Simulation summary

At the RPBE on r2SCAN geometries level, Mn_Si in RhSi [#62] (remark: not checked against measurements) shows a solution energy of Mn relative to bulk Mn and bulk Si of 2.17 eV.

According to PBEsol on r2SCAN geometries, Bi_Si in TaSi2 [#180] (remark: not checked against measurements) has a solution energy of Bi relative to bulk Bi and bulk Si of 3.39 eV.

At the optB86b-vdW on r2SCAN geometries level, Ge_W in W2C [#162] (remark: not checked against measurements) shows a solution energy of Ge relative to bulk Ge and bulk W of 2.87 eV.

At the DD-PBE0 on r2SCAN geometries level, interstitial Mo in amorphous GeSe (+2 charge state, Fermi level at the middle of the gap, averaged over supercells using the most stable site in each) (remark: not checked against measurements; a learned potential made the glass; an electronic state is unsure) shows an E_sol (ref. free Mo atom) of -5.18 eV.

According to DFT-r2SCAN, an extra Y atom in amorphous Ti35Al15N50 (relaxed from the largest voids, mean over sites) (remark: not checked against measurements; a learned potential made the glass; the glass settled further at some sites) has a heat of solution relative to bulk Y of -1.20 eV.

According to RPBE on r2SCAN geometries, Ta_i in Nb2N [#162] (remark: not checked against measurements; a lower, disordered structure isn't counted; it pushes an atom of Nb off its site) has a heat of solution of Ta from bulk tantalum of 7.67 eV.

At the optB86b-vdW on r2SCAN geometries level, Cu_N in Ta4N3 [#139] (ordered-vacancy NaCl-type structure, most stable of the symmetry-inequivalent sites) (remark: not checked against measurements) shows an E_sol(Cu) vs. bulk Cu and N2 of 5.72 eV.

At the optB86b-vdW on r2SCAN geometries level, Ga_Ti in Ti2CN [#141] (atomically ordered alloy) (remark: not checked against measurements) shows a solution energy of Ga relative to bulk Ga and bulk Ti of 4.70 eV.

At the DD-PBE0 on r2SCAN geometries level, interstitial Ag in amorphous Al3O3N (+1 charge state, Fermi level at the middle of the gap, averaged over supercells using the most stable site in each) (remark: not checked against measurements; a learned potential made the glass) shows an E_sol (ref. free Ag atom) of -0.98 eV.

At the PBEsol on r2SCAN geometries level, Cd_Ru in RuTi [#221] (remark: not checked against measurements) shows a solution energy of Cd relative to bulk Cd and bulk Ru of 2.45 eV.

According to RPBE on r2SCAN geometries, interstitial Bi in amorphous Ta4N (relaxation started from the biggest holes in the network, averaged over sites) (remark: not checked against measurements; a learned potential made the glass) has a heat of solution relative to bulk Bi of 1.29 eV.

At the DFT-r2SCAN level, oxygen trapped by the vanadium vacancy in VC [#225] (O with 5 V in its coordination shell, host C pushed out of the lattice sites, energy to create the vacancy included, O supplied by O2 gas, V removed to a pure V reservoir) (remark: not checked against measurements; run without spin, though r2SCAN would give the crystal moments) shows a solution energy without ZPE correction of 1.06 eV and a solution energy E_sol including zero-point energy of 1.08 eV.

According to HSE06 on r2SCAN geometries, an extra Mo atom in organosilicate glass (SiCOH) whose bridges are one-quarter CH2 (charge state 0, ground-state site in each structural model, averaged over models) (remark: not checked against measurements; the glass is a bond-switching model) has an E_sol (ref. free Mo atom) of -0.71 eV.

At the PBEsol on r2SCAN geometries level, Pd on Ir's site in IrO2 [P42/mnm] (remark: not checked against measurements) shows a solution energy of Pd relative to bulk Pd and bulk Ir of 1.31 eV.

According to PBEsol on r2SCAN geometries, an extra Nb atom in amorphous Ru80P20 (relaxed from the largest voids, mean over sites) (remark: not checked against measurements; a learned potential made the glass) has a heat of solution relative to bulk Nb of -0.39 eV.

According to r2SCAN+rVV10 on r2SCAN geometries, interstitial In in amorphous Ga2O3 (+1 charge state, Fermi level at the middle of the gap, averaged over supercells using the most stable site in each) (remark: not checked against measurements; a learned potential made the glass; charge or spin leaves the guest in some cells) has a heat of solution relative to bulk In of -1.51 eV and an E_sol (ref. free In atom) of -4.15 eV.

At the optB86b-vdW on r2SCAN geometries level, Cd on N's site in TiTaN2 [I41/amd] (an ordered alloy) (remark: not checked against measurements) shows an E_sol(Cd) vs. bulk Cd and N2 of 9.82 eV.

According to PBEsol on rescaled r2SCAN geometries, B trapped at a vacancy of Zr in ZrC [Fm-3m] (B next to 4 C, host C displaced off the lattice sites, including the vacancy's formation, B taken from α-rhombohedral B, removed Zr referred to the pure element) (remark: not checked against measurements) has a solution energy without ZPE correction of 6.08 eV.

According to DFT-r2SCAN, B_i in Pd2Si [#189] (most stable position, B coordination: 2 Si + 3 Pd, B precursor: B2H6, by-product: H2) (remark: not checked against measurements) has a solution energy without ZPE correction of 1.13 eV and a solution energy E_sol including zero-point energy of 0.77 eV.

According to DD-PBE0 on r2SCAN geometries, interstitial Zr in amorphous Si3N4 (+2 charge state, Fermi level at the middle of the gap, averaged over supercells using the most stable site in each) (remark: not checked against measurements; a learned potential made the glass; the guest binds to a flaw of the glass in some cells) has an E_sol (ref. free Zr atom) of -5.74 eV.

According to optB86b-vdW on r2SCAN geometries, interstitial Pd in WSi2 [I4/mmm] (remark: not checked against measurements; may not be converged with the cell's size) has a heat of solution of Pd from bulk palladium of 4.04 eV.

According to PBEsol on r2SCAN geometries, an extra Ir atom in organosilicate glass (SiCOH) whose bridges are one-quarter CH2 (+2 charge state, Fermi level at the middle of the gap, averaged over supercells using the most stable site in each) (remark: not checked against measurements; the glass is a bond-switching model; an electronic state is unsure) has a heat of solution relative to bulk Ir of 7.88 eV and an E_sol (ref. free Ir atom) of -0.50 eV.

At the optB86b-vdW on r2SCAN geometries level, Ru_i in Ta4N5 [#87] (remark: not checked against measurements) shows a heat of solution of Ru from bulk ruthenium of 3.42 eV.

According to DFT-r2SCAN, Sn on Ru's site in Ru2Al3 [I4/mmm] (rich limits set by the pure elements or spontaneous vacancies, ignoring other compounds) (remark: not checked against measurements) has a dissolution energy of Sn from bulk Sn (Ru-rich) of 2.77 eV and a dissolution energy of Sn from bulk Sn (Al-rich) of 0.86 eV.